Q: What does r2SCAN+rVV10 give for the reaction PH3(g) → PH2* + H* (dissociative adsorption) at the two atoms of one dimer (bare Si and bare Si) on clean Si(001)-2×1 with one C atom at the nearest top-layer site of the same type, not bonded to the site (surface cell area 2.36 nm²)?
A: The TS distance between the P and Si atoms that become bonded is 2.28 Å, the TS distance between the H and Si atoms that become bonded is 2.06 Å, the TS bond length of the P–H bond that is cleaved is 1.57 Å and the lower limit of the transition-state imaginary frequency is 903 cm^-1.

Task: estimate the r2SCAN+rVV10 result for the reaction PH3(g) → PH2* + H* (dissociative adsorption) at the two atoms of one dimer (bare Si and bare Si) on clean Si(001)-2×1 with one As atom at the nearest top-layer site of the same type, not bonded to the site (surface cell area 2.36 nm²).
Answer: TS distance between the P and Si atoms that become bonded 2.28 Å, TS distance between the H and Si atoms that become bonded 2.08 Å, TS bond length of the P–H bond that is cleaved 1.56 Å and lower limit of the transition-state imaginary frequency 897 cm^-1